DFT results

compound, space group, case, functional, result
CsTlF3, Fm-3m, +1% biaxial strain in the (001) plane, DFT (LDA), E_strained − E_unstrained 0.749 meV/atom; mean in-plane stress σ_∥ (positive = tensile) 0.972 GPa
GeSnO4, Cmmm, -1.5% uniaxial strain along [010], SevenNet-l3i5 (machine-learned potential), "E_strained − E_unstrained 2.829 meV/atom; uniaxial stress (+ tensile, − compressive) -5.578 GPa"
In3Cu5O4, C2, "(100)-plane biaxial strain: +2.25%, cell clamped out of plane", DFT-PBE, E_strained − E_unstrained 2.335 meV/atom; mean in-plane stress σ_∥ (positive = tensile) 1.426 GPa
GaAlO3, R-3, "(0001)-plane biaxial strain: +1.5%, cell clamped out of plane", MACE-MPA-0 (machine-learned potential), E_strained − E_unstrained 7.165 meV/atom; mean in-plane stress σ_∥ (positive = tensile) 7.928 GPa